DFT results

1. tetragonal Ni7Fe6Pt [P4/mmm]: PBEsol+DMFT maximum long-time d-shell magnetic moment in the paramagnetic phase 2.365 μB, largest instantaneous d-shell magnetic moment 2.670 μB
2. Pt5Cu [P4/mmm]: DFT-r2SCAN volume per atom 15 Å³ per atom
3. orthorhombic CuMg4O5 [Immm]: DFT-r2SCAN spin polarisation near the Fermi level -99.98 %, maximum atom-resolved spin moment 0.634 μB
4. tetragonal Sn2InNi4Sb [I4/mmm]: GAM volume per atom 19 Å³ per atom
5. monoclinic C10Br8N2 [P2_1/c], at 3 GPa: MACE-MPA-0+D3(BJ) (machine-learned potential) volume per atom 19 Å³ per atom
6. trigonal Al2In2STe3 [P3m1]: DFT (LDA) (remark: doubtful: it includes the strain energy of another functional's geometry) formation energy from the elements -0.4 eV per atom
7. Mo3Co3Ru2 [Pmm2]: DFT-r2SCAN (remark: doubtful; without LO-TO splitting) top zone-centre optical mode 298 1/cm
8. GaB4P5 [R3m]: PET-MAD-S 1.6 (machine-learned potential) volume per atom 13 Å³ per atom
9. tetragonal FeCs3S4 [I4/mmm]: DFT-HSE06 (remark: not the ground state; doubtful: two programs disagree under PBEsol) maximum atom-resolved spin moment 3.353 μB
10. hexagonal MoHfSi [P-62m]: r2SCAN+SOC electronic density of states near the Fermi level (within about 0.2 eV) 0.948 states/eV per atom
11. trigonal CV2 [P-3m1], -1% isotropic strain within the (11-20) plane: DFT-HSE06 computed E_gap 0.0 eV; vs expt.: unstrained VC0.5 (alloy, orthorhombic, Pbcn): band gap 0 eV (a metal, no gap)
12. tetragonal Hf3Sr4O10 [I4/mmm]: DFT-r2SCAN length of lattice vector a 4.099 Å, unit-cell edge length c 29.10 Å, crystallographic density Dx 7.104 g/cm^3, mean NN distance 2.192 Å, shortest bond length from Hf to its first coordination sphere 2.050 Å, distance from hafnium to the furthest atom in its first coordination sphere 2.078 Å